Task: estimate the PET-MAD-S 1.6 (machine-learned potential) result for ordered In0.8Ga0.2As0.2Sb0.8 (space group Imm2, orthorhombic).
Answer: θD from the mean sound velocity 212.9 K

Task: estimate the LDA result for neutral Cu_Al (next to 12 Al) in CuAl7 (space group P1, triclinic) (supercell of 32 atoms, under aluminum-rich conditions) (remark: doubtful: it includes the strain energy of another functional's geometry).
Answer: formation energy 0.04 eV